Simulation summary

Formula  Case  Functional  Remark  Energy relative to the polar phase [meV per 5-atom cell]
an α-In2Se3-type monolayer of In2Se3  at +4% biaxial strain, in a form with sixfold metals and the middle anion centred (AbCaB), on the polar form's lattice  r²SCAN+rVV10  not checked against measurements  253.26
single-layer In2S3 with an α-In2Se3-type structure  in a form with sixfold metals and the middle anion centred (AbCaB), on its own relaxed lattice  DFT-PBEsol  not checked against measurements  -21.84
single-layer Ga2Se3 with an α-In2Se3-type structure  at +1% biaxial strain, in a form with sixfold metals and the middle anion centred (AbCaB), on the polar form's lattice  r²SCAN+rVV10  not checked against measurements  508.80
single-layer Ga2S3 with an α-In2Se3-type structure  at -4% biaxial strain, in a form with sixfold metals and the middle anion centred (AbCaB), on the polar form's lattice  DFT-r2SCAN  not checked against measurements  301.43